Calculated properties

| crystal | space group | case | functional | result |
|---|---|---|---|---|
| SrPtSi3 | I4mm | - | r²SCAN | density 6.59 g/cm³; energy above competing phases -22 meV/atom; cohesive energy 4.99 eV/atom; states at Fermi level 0.29 per eV per atom |
| Ga7Al8PbSb16 | P1 | - | HSEsol | density 5.10 g/cm³; energy above competing phases 36 meV/atom |
| Ca$_{23}$ZnHf$_{4}$O$_{32}$ | Amm2 | - | r²SCAN0 | density 4.32 g/cm³; energy above competing phases 30 meV/atom |
| Fe3HoGe2 | P63/mmc, No. 194 | - | r²SCAN | density 8.41 g/cm³; energy above competing phases 20 meV/atom; states at Fermi level 0.58 per eV per atom |
| Cu$_{2}$ZnSiTe$_{3}$S | Cm | - | r²SCAN | density 5.46 g/cm³; energy above competing phases 48 meV/atom; cohesive energy 3.27 eV/atom |
| SrB$_{2}$O$_{4}$ (strontium metaborate) | Pbcn | - | r²SCAN | density 3.34 g/cm³; energy above competing phases 7 meV/atom; cohesive energy 6.56 eV/atom |
| Cr$_{47}$C$_{48}$Te | P$\bar{6}$2m | nonmagnetic calculation | r²SCAN | density 6.58 g/cm³; cohesive energy 5.38 eV/atom; states at Fermi level 0.27 per eV per atom |
| NiPt$_{3}$Ga | Cmcm | - | r²SCAN | density 16.84 g/cm³; energy above competing phases 5 meV/atom; cohesive energy 5.31 eV/atom; states at Fermi level 0.57 per eV per atom |